We ran GGA-PBEsol on SrSn2Se3 (space group Immm) (+2.4% uniaxial strain along [010], other dimensions held) and found that its E_strain is 5.653 meV atom⁻¹ and its stress along the uniaxial loading direction (positive for tension) is 2.739 GPa.

We ran r²SCAN on NaBaTiBiO6 (space group No. 216) ((001) in-plane biaxial strain of -1%) and found that its E_strain is 3.130 meV atom⁻¹ and its average in-plane stress (σ_xx + σ_yy)/2 (tensile > 0) is -3.506 GPa.